am-InGaZnO4, O atom (neighbours Ga at 1.85 Å (which has 4 O), Zn at 2.05 Å (4 O), Zn at 2.13 Å (5 O), In at 2.15 Å (5 O); 3.01 Å from the defect) at an O vacancy (charge 0; the missing O was bonded to 1 In, 1 Ga and 1 Zn; nearest metals Ga at 1.8 Å, In at 2.1 Å, Zn at 2.4 Å, Ga at 2.8 Å and Ga at 3.2 Å), broadened by 1 eV, energy scale aligned to the experimental peak of ZnO by LAK with a full core hole on r2SCAN geometries (remark: such values missed their lab check; a learned potential made the glass; it may ionize in a larger cell) -> oxygen K-edge absorption peak energy (5th of 5 peaks) 544.2 eV